NaMnAs in P4/nmm (transition: Néel) was studied in PBE linear response, mean field, where its T_N^MFA (linear response) equals 1265 K. Within r²SCAN linear response, mean field, CsVF3 in #194 (transition: Néel) is found to have a T_N^MFA (linear response) of 575 K. RbPtF3 in #221 was studied in r²SCAN linear response, mean field, where its T_N^MFA (linear response) equals 1064 K. Mn4WN5 in #82 (transition: Néel) was studied in r²SCAN linear response, mean field, where its T_N^MFA (linear response) equals 646 K. Within PBE+U linear response, mean field, AgFeSe2 in #33 (transition: Néel) is found to have a T_N^MFA (linear response) of 973 K. CaOs2O6 in #162 (transition: Néel) was studied in r²SCAN linear response, mean field, where its T_N^MFA (linear response) equals 788 K. Within r²SCAN linear response, mean field, CaFe2S4 in #97 is found to have a T_N^MFA (linear response) of 1834 K. Within PBE linear response, mean field, NH4FeS2 in #12 (transition: Néel) is found to have a T_N^MFA (linear response) of 2160 K. CsCoScSe3 in #63 (transition: Néel) was studied in r²SCAN linear response, mean field, where its T_N^MFA (linear response) equals 219 K. NiTeO4 in #14 was studied in r²SCAN linear response, mean field, where its T_N^MFA (linear response) equals 118 K. Within r²SCAN linear response, mean field, NaFeO2 in #152 (transition: Néel) is found to have a T_N^MFA (linear response) of 1613 K. Within r²SCAN linear response, mean field, CuZnO2 in #51 is found to have a T_N^MFA (linear response) of 456 K. Within r²SCAN linear response, Sr2HfReO6 in #26 (transition: Néel) is found to have a T_N^MFA (linear response) of 1288 K, a Weiss constant θ from linear-response Jij of -998 K, a magnon band width W_mag (linear-response method) of 285 meV and a magnon velocity from linear response of 109.5 km/s. Within r²SCAN linear response, mean field, BaFe2O4 in #36 is found to have a T_N^MFA (linear response) of 1562 K. Within r²SCAN linear response, mean field, K2CoPtF6 in #83 is found to have a T_N^MFA (linear response) of 615 K. Na2V2As2O in #139 was studied in r²SCAN linear response, mean field, where its T_N^MFA (linear response) equals 1071 K.